Simulation summary

HSE06 hybrid DFT run on dolomite-type MgSn(BO3)2 finished: computed bandgap = 5.8 eV
r2SCAN meta-GGA run on (104) CaPt2Al2 surface (I4/mmm) finished: E_vac − EF = 3.8 eV
r2SCAN meta-GGA run on (001) Mn2Pd5Pb surface (C2/m) finished: non-dissociative H2S adsorption energy with the r2SCAN functional = -0.27 eV
r2SCAN+rVV10 run on NaLiHgSiS4 (I-4) finished: modulus of rigidity = 13 GPa, Young's modulus of elasticity = 36 GPa
r2SCAN+rVV10 run on Th3Ni3Sb4 (I-43d) finished: volumetric mass density = 10.28 g/cm³, decomposition energy (negative if stable) = -190 meV/atom, E_coh = 5.51 eV atom⁻¹
r2SCAN meta-GGA run on BaY2Hf4Se12 (C2/m) finished: modulus of rigidity = 17 GPa, Young's modulus of elasticity = 42 GPa
r2SCAN meta-GGA run on BaLa2Si28N40 (P1) finished: volume = 12 Å^3/atom
r2SCAN meta-GGA run on Zr4Pd3CuSn4 (P-43m) finished: volumetric mass density = 8.03 g/cm³, decomposition energy (negative if stable) = 30 meV/atom, E_coh = 5.06 eV atom⁻¹, total density of states (TDOS) at EF = 0.29 per eV per atom